Within PBEsol, BGa<sub>3</sub>P<sub>3</sub>Sb (Amm2) is found to have a minimum optical phonon frequency ω<sub>min</sub> at the Γ point (imaginary modes negative) of 74.45 cm-1.

CsLiSe<sub>2</sub>Zn (I-4m2) was studied in WC, where its minimum optical phonon frequency ω<sub>min</sub> at the Γ point (imaginary modes negative) equals 58.51 cm-1.

BaSrCdB2O6 (Cm) was studied in r²SCAN, where its minimum optical phonon frequency ω<sub>min</sub> at the Γ point (imaginary modes negative) equals 89.55 cm-1, its mean clamped-ion dielectric constant equals 3.279 and its long-wavelength refractive index n<sub>∞</sub> averaged over polarisation directions equals 1.811.

PdV<sub>5</sub> (Cmmm) (3 GPa) was studied in r²SCAN, where its minimum optical phonon frequency ω<sub>min</sub> at the Γ point (imaginary modes negative) equals 146.9 cm-1.

Within HSE06, SnV<sub>6</sub>W (Pm-3) is found to have a minimum optical phonon frequency ω<sub>min</sub> at the Γ point (imaginary modes negative) of 84.92 cm-1.

Within HSE06, CaLaNi<sub>2</sub>Si<sub>4</sub> (Amm2) is found to have a minimum optical phonon frequency ω<sub>min</sub> at the Γ point (imaginary modes negative) of 112.0 cm-1.

Within MACE-MPA-0 (machine-learned potential), Al<sub>2</sub>CTi<sub>6</sub> (P-62m) is found to have a minimum optical phonon frequency ω<sub>min</sub> at the Γ point (imaginary modes negative) of 20.49 cm-1.

Within r²SCAN, AgGa<sub>2</sub>Ti<sub>3</sub> (P4/mmm) is found to have a minimum optical phonon frequency ω<sub>min</sub> at the Γ point (imaginary modes negative) of 88.60 cm-1.

magnesium thioaluminate (MgAl<sub>2</sub>S<sub>4</sub>) (P-42m) was studied in HSE06, where its minimum optical phonon frequency ω<sub>min</sub> at the Γ point (imaginary modes negative) equals 137.2 cm-1.

Within PET-MAD-S 1.6 (machine-learned potential), Mo4InGeC2 (P-6m2) is found to have a minimum optical phonon frequency ω<sub>min</sub> at the Γ point (imaginary modes negative) of 68.01 cm-1.

Al<sub>2</sub>BiLaO<sub>6</sub> (R3) was studied in r²SCAN+D4, where its minimum optical phonon frequency ω<sub>min</sub> at the Γ point (imaginary modes negative) equals 82.19 cm-1, its mean clamped-ion dielectric constant equals 5.067, its long-wavelength refractive index n<sub>∞</sub> averaged over polarisation directions equals 2.251 and its n<sub>e</sub> − n<sub>o</sub> equals -0.044.

WSiC2 (Pmn21) was studied in PBEsol, where its minimum optical phonon frequency ω<sub>min</sub> at the Γ point (imaginary modes negative) equals -80.14 cm-1.